DFT results

| Crystal | Space group | Case | Functional | Remark | Surface energy [J/m²] |
|---|---|---|---|---|---|
| (100) Ruddlesden-Popper Ba2O4Sn surface | - | 6.2 Å film | DFT (r2SCAN) | - | 1.03 |
| VAlO3 | P21/m | (001) surface, 14.0 Å film | DFT (PBEsol) | not the ground state | 0.62 |